Calculated properties

- hydrogen-terminated Si(001)-2×1 surface, reaction SiH4(g) + H* → SiH3* + H2(g) (exchange with a surface group; the molecule's Si atom gives one of its own H atoms to the leaving group, and takes the surface's) at a surface Si atom, 2.36 nm² surface cell: transition-state theory on ωB97M-V//r²SCAN+rVV10 (remark: not checked against measurements) lg(r/s⁻¹) per free surface site, gas → TS, 1 Torr, 400 °C -11.9, lg(r/s⁻¹) per free surface site, gas → TS, 1 Torr, 600 °C -7.8, lg(r/s⁻¹) per free surface site, gas → TS, 1 Torr, 800 °C -5.2, lg(r/s⁻¹) per free surface site, gas → TS, 1 Torr, 1000 °C -3.4, log k (base 10, s⁻¹) referenced to the adsorbed state, T = 400 °C -4.8, log k (base 10, s⁻¹) referenced to the adsorbed state, T = 600 °C -0.5
- α-cristobalite SiO2(101) with 4.9 F per nm², ligand transfer F* + Ga(CH3)3 → CH3* + GaF(CH3)2, which hands CH3 to a top Si atom (originally bonded to 3 O and 1 F), 1.63 nm² cell: transition-state theory on ωB97M-V//r²SCAN+rVV10 with a CCSD(T) cluster correction (remark: r2SCAN+rVV10 missed its lab check on barriers) log10 of the pseudo-first-order rate constant in s⁻¹ per free site, from the gas at 1 Torr and 150 °C -10.9, log10 of the pseudo-first-order rate constant in s⁻¹ per free site, from the gas at 1 Torr and 250 °C -8.9, log10 of the pseudo-first-order rate constant in s⁻¹ per free site, from the gas at 1 Torr and 350 °C -7.5, common logarithm of the elementary-step rate constant in s⁻¹ at 150 °C, referenced to the adsorbed state -3.1, common logarithm of the elementary-step rate constant in s⁻¹ at 250 °C, referenced to the adsorbed state -0.4, common logarithm of the elementary-step rate constant in s⁻¹ at 350 °C, referenced to the adsorbed state 1.4